formula, case, method, remark, initial-state term of ΔE_B(Cu 2p) (defective minus perfect crystal) [eV]
cuprite (Cu2O), "zinc-on-copper substitution, charge -1, atom: Cu with 2 O at 1.89 Å and 1 Zn at 2.48 Å, 2.5 Å from the defect", r²SCAN ΔSCF, "such values missed their lab check, which had only other elements", -0.57